Simulation summary

HSE run on lithium magnesium orthosilicate [#7] finished: computed band gap = 7.0 eV
r²SCAN run on cesium cerium sulfide CsCeS2 [#166], (10-17) surface finished: surface energy = 0.4 J/m²
r²SCAN run on Hf2Sb3Te [#58] finished: formation energy = -0.5 eV per atom
r2SCAN+rVV10 run on Ga2AsSe [#123] finished: volume = 19 Å³ per atom